Calculated properties

rev-vdW-DF2 gives SiBr2N(CH3)2* → N(CH3)2* + SiBr2* on the Si-terminated HfSi(210) surface (b < c < a) (remark: this method missed its lab check; a bond is so stretched that an adsorbate may be little more than its pieces; the barrier may be far too high, as the path may not begin at the reactant's lowest pose) a reaction barrier measured from the adsorbed reactant of 1.16 eV. r²SCAN+rVV10 predicts that HNMe2 adsorbed on Ge(110), with one H on each top Ge atom (molecular adsorption, coverage 0.74 nm⁻²) (remark: not checked against measurements) has an adsorption energy, defined as E(adsorbate/surface) − E(surface) − E(free adsorbate) of -0.32 eV. ωB97X-D3(BJ) predicts that gaseous Se(OiPr)2⁺ (doublet, cation of: diisopropoxoselenium) has a shortest central atom–ligand distance d(Se–O) of 1.685 Å, a longest Se–O distance from the central atom to a ligand of 1.706 Å and an angle between two Se–O bonds of 101 °. r²SCAN ΔSCF on r²SCAN+rVV10 geometries predicts that a C atom (bonded to 2 H, C and Si) of intact adsorbed (3-aminopropyl)triethoxysilane on bare Mo(110) surface (adsorption density 0.65 nm⁻²) (remark: not checked against measurements) has a core-level C 1s binding-energy shift (relative to C bonded to 2 H, C and Si in gaseous APTES, after adding the adsorbate-free surface's work function) of -0.01 eV, an initial-state part of the C 1s shift (relative to C bonded to 2 H, C and Si in gaseous APTES, after adding the adsorbate-free surface's work function) of 2.65 eV and a final-state (screening) part of the C 1s shift (relative to C bonded to 2 H, C and Si in gaseous APTES, after adding the adsorbate-free surface's work function) of -2.66 eV. r²SCAN on r²SCAN+rVV10 geometries gives a surface Si atom (bonded to 3 C, and to F of the adsorbate; 0.1 Å below the adsorbate-free surface's top heavy atom) beside reacted F2 (split into F (on Si) and HF (with H from the slab, with no bond to the surface)) on 4H-SiC(0001), with one H on each top Si atom (coverage 1.02 per nm²) (remark: other products may be lower) a Q_Bader of Si (ground state) of 2.90 e and a q_Bader(Si) with the core hole (hole charge included) of 2.13 e. RPBE at r²SCAN's lattice gives a Si–F defect pair (SiY–FO) in C-type Y2O3 (q = -2, point group C1) (remark: the structure may be metastable in r2SCAN) an interatomic distance d_Si–O from the defect Si, averaged over 2 adjacent O atoms of 1.792 Å and an interatomic distance d_F–Y from the defect F, averaged over 2 adjacent Y atoms of 2.202 Å. transition-state theory on r²SCAN+rVV10 predicts that an individual Ni atom on an uncovered TaC(100) substrate (remark: this method missed its lab check on barriers) has a hopping rate per path in the easiest direction at 25 °C of 8.3e+07 s⁻¹, a hopping rate per path in the easiest direction at 100 °C of 5.7e+08 s⁻¹, a hopping rate per path in the easiest direction at 250 °C of 5.1e+09 s⁻¹ and a hopping rate per path in the easiest direction at 400 °C of 1.7e+10 s⁻¹. r²SCAN-D4//ωB97X-D3(BJ) gives the homogeneous gas reaction in which ScHCl2 and AlH3 swap ligands to yield ScH2Cl and AlH2Cl (remark: not checked against measurements) an enthalpy of reaction at 298 K of 67.9 kJ mol⁻¹. r²SCAN+rVV10 gives a shorted metal-insulator-metal capacitor with WSi2(110) electrodes and a wurtzite ZnO(0001) dielectric (8 cation planes thick, tetragonal WSi2 strained to fit the film, abrupt single-domain model, planes counted from the interface that the polarization points away from) (remark: not checked against measurements; the electrode is strained by up to 5.8%) a Bader charge averaged over the cations in cation plane 1 of 1.24 e, a Bader charge averaged over the cations in cation plane 2 of 1.26 e, a Bader charge averaged over the cations in cation plane 3 of 1.26 e, a Bader charge averaged over the cations in cation plane 4 of 1.27 e, a Bader charge averaged over the cations in cation plane 5 of 1.27 e and a Bader charge averaged over the cations in cation plane 6 of 1.27 e. DFT-r2SCAN gives a Ga atom (bonded to 4 O; 3.45 Å from the defect) at an O vacancy holding one H (charge +1; as H on metal; the missing O was bonded to 1 In and 2 Ga; nearest metals Ga at 1.9 Å, In at 2.2 Å, Ga at 2.3 Å, Ga at 3.1 Å and Ga at 3.7 Å) in amorphous In-Ga oxide (In:Ga = 1:2) (remark: not checked against measurements; a learned potential made the glass; without the cell's charged background, about 0.2 eV higher per unit of positive charge; with the core hole its sign may differ) an initial-state chemical shift of the Ga 1s binding energy from its mean in the defect-free film of 0.40 eV and an initial-state ΔBE(Ga 1s) vs. the same atom without the defect of 0.04 eV. PBEsol on HSE06 geometries predicts that Si on Ge's site next to a vacancy of Ge in rutile GeO2 [P42/mnm] (charge -3, spin 1/2, about C1 symmetry, nucleus: O with 1 Si at 1.80 Å and 1 Ge at 1.93 Å, with the most spin) has an a_iso(¹⁷O) of -26.8 MHz, an axial component of the ¹⁷O hyperfine tensor, (A∥ − A_iso)/2 of -91.8 MHz and a spin density integrated over the atom's Voronoi cell of 0.604 electrons. RPBE//rev-vdW-DF2 predicts that the reaction Al(CH3)2Cl* → Al(CH3)Cl* + CH3* on Al/Co-terminated CoAl(110) precovered with 6.6 Cl per nm² (0.91 nm² cell) (remark: may include the slab's own magnetism; the program warned about an electronic state; the layer rearranges into a higher form than its reference, and a lower one may exist; it binds differently on the clean surface) has an E_TS(covered) − E_TS(clean), both relative to the gas phase of 1.80 eV.